Simulation summary

titanium dioxide (anatase), N_O, under +2.4% of biaxial strain in the (001) plane, 12.5% N by DFT (PBE) => net magnetic moment of the simulation cell (spin only) 1 Bohr magnetons
SrCdSnH2 (P3m1), (11-20) surface, 7.1 Å film by HSE06 hybrid DFT => valence band maximum below the vacuum level 4.60 eV